* V6GeGa in Pm-3: GGA-PBEsol net magnetic moment 0.16 μB per atom
* Sn2GeSeTe2 in P-3m1: GGA-PBE (remark: doubtful) elastic constant C44 47.77 GPa, Poisson's ratio (Hill average) 0.217, longitudinal speed of sound in a polycrystal 3.809 km/s, transverse speed of sound in a polycrystal 2.290 km/s, elastic Debye temperature 245.3 K
* Mg4TeSe3 in P-43m: PET-OMAD-S (machine-learned potential) bulk modulus 42 GPa
* IrPtCoRu in P4mm, using the RuCoPtNi cell parameters: GGA-PBEsol mean distance to the nearest neighbour 2.518 Å, mean distance from the Ir site to its 12 nearest neighbours 2.641 Å